DFT results

a shorted capacitor of wurtzite Zn0.67Mg0.33O (0001) between C-ended TaC(111) electrodes, 8 cation planes thick, ordered alloy with zigzag chains of the rarer cation, rock-salt TaC strained to fit the film, abrupt single-domain model, at the interface that the polarization points toward
functional: r²SCAN+rVV10
remark: not checked against measurements
density of atomic contacts across the interface between film-side Zn and electrode-side C: 7.3 per nm²
smallest interatomic separation between film-side Zn and electrode-side C: 2.04 Å
interatomic distance averaged over Zn(film)···C(electrode) contacts: 2.04 Å
density of atomic contacts across the interface between film-side Mg and electrode-side C: 3.7 per nm²
smallest interatomic separation between film-side Mg and electrode-side C: 2.18 Å
interatomic distance averaged over Mg(film)···C(electrode) contacts: 2.18 Å